First-principles data

Calculations on tetragonal Ba2FP (P4/nmm) with r2SCAN meta-GGA yield a V/N of 28.9 Å³/atom. Calculations on tetragonal Be2F4Li3O4P (P-4) with r2SCAN meta-GGA yield a V/N of 10.1 Å³/atom. Calculations on FeZrF7 (P42/n) with r2SCAN+U+rVV10 yield a V/N of 12.3 Å³/atom. With r2SCAN+rVV10, we obtain for cubic AlFeRuTa (F-43m) a V/N of 13.6 Å³/atom. With r2SCAN+U, we obtain for rhombohedral zinc metaborate (R-3) (spin-unpolarized) a V/N of 8.4 Å³/atom. Calculations on ScW2Ge (I41/amd) with r2SCAN meta-GGA yield a V/N of 17.3 Å³/atom. With r2SCAN+rVV10, we obtain for orthorhombic Rb3Sb2Sm (Ibam) (spin-unpolarized) a V/N of 46.0 Å³/atom. With r2SCAN+rVV10, we obtain for orthorhombic B2O5Si (C222_1) (spin-unpolarized) a V/N of 11.5 Å³/atom.